Simulation summary

According to ωB97X-D3(BJ), the gas-phase ligand exchange NbHCl4 + AlH3 → NbH2Cl3 + AlH2Cl has a reaction entropy ΔS_r (298 K, 1 bar) of 29.7 J/(mol K) and a ΣZPE(products) − ΣZPE(reactants) of 2.1 kJ mol⁻¹.
According to ωB97X-D3(BJ), the gas-phase conversion of BCl(CH3)2 to BCl2CH3 via protonolysis by HCl with release of CH4 has a reaction entropy ΔS_r (298 K, 1 bar) of -12.6 J/(mol K) and a ΣZPE(products) − ΣZPE(reactants) of 7.1 kJ mol⁻¹.
At the ωB97X-D3(BJ) level, the gas-phase reaction Hf(CH3)2Cp2 + SiCl(OSiH3)3 → Hf(CH3)Cp2Cl + Si(CH3)(OSiH3)3 (second reactant: a molecular model of a chloride; surface modeled: silica) shows a reaction entropy ΔS_r (298 K, 1 bar) of -15.2 J/(mol K).
According to ωB97X-D3(BJ), the exchange reaction HfCl4(g) + GeH4(g) → HfHCl3(g) + GeH3Cl(g) has a reaction entropy ΔS_r (298 K, 1 bar) of 28.1 J/(mol K) and a ΣZPE(products) − ΣZPE(reactants) of -0.1 kJ mol⁻¹.
According to ωB97X-D3(BJ), the gas-phase conversion of SiF3OH to SiF2(OH)2 via protonolysis by H2O with release of HF has a reaction entropy ΔS_r (298 K, 1 bar) of -0.5 J/(mol K) and a ΣZPE(products) − ΣZPE(reactants) of -1.9 kJ mol⁻¹.
According to ωB97X-D3(BJ), the exchange reaction Nb(CH3)3Cl2(g) + Zn(C2H5)2(g) → Nb(C2H5)(CH3)3Cl(g) + Zn(C2H5)Cl(g) has a reaction entropy ΔS_r (298 K, 1 bar) of -12.2 J/(mol K) and a ΣZPE(products) − ΣZPE(reactants) of 3.6 kJ mol⁻¹.
At the ωB97X-D3(BJ) level, the gas-phase silylation Mo((CH3)3CN)2Cl2 + SiH4 → Mo((CH3)3CN)2(SiH3)Cl + HCl shows a reaction entropy ΔS_r (298 K, 1 bar) of 9.5 J/(mol K) and a ΣZPE(products) − ΣZPE(reactants) of -2.1 kJ mol⁻¹.
At the ωB97X-D3(BJ) level, the gas-phase conversion of WCl2I3 to WClI4 via protonolysis by HI with release of HCl shows a reaction entropy ΔS_r (298 K, 1 bar) of -9.3 J/(mol K) and a ΣZPE(products) − ΣZPE(reactants) of 2.0 kJ mol⁻¹.
According to ωB97X-D3(BJ), the gas-phase ligand exchange Ru(acac)2(CO)2 + Al(CH3)2Cl → Ru(acac)Cl(CO)2 + Al(acac)(CH3)2 (acac: acetylacetonate) has a reaction entropy ΔS_r (298 K, 1 bar) of 14.6 J/(mol K) and a ΣZPE(products) − ΣZPE(reactants) of -0.8 kJ mol⁻¹.
According to ωB97X-D3(BJ), the bimolecular gas-phase insertion step SiCl2 + RhCl(PF3)2 → Rh(SiCl3)(PF3)2 (remark: the bond is only partly broken in the product) has a reaction entropy ΔS_r (298 K, 1 bar) of -177.3 J/(mol K) and a ΣZPE(products) − ΣZPE(reactants) of 4.5 kJ mol⁻¹.
At the ωB97X-D3(BJ) level, the gas-phase ligand exchange SiH(CH2CH3)2(CH3) + Zn(C2H5)2 → SiH(CH2CH3)3 + Zn(C2H5)(CH3) shows a reaction entropy ΔS_r (298 K, 1 bar) of -6.4 J/(mol K) and a ΣZPE(products) − ΣZPE(reactants) of -0.5 kJ mol⁻¹.
At the ωB97X-D3(BJ) level, the gas-phase conversion of VCl4 to VCl3I via protonolysis by HI with release of HCl shows a reaction entropy ΔS_r (298 K, 1 bar) of 9.0 J/(mol K) and a ΣZPE(products) − ΣZPE(reactants) of 2.0 kJ mol⁻¹.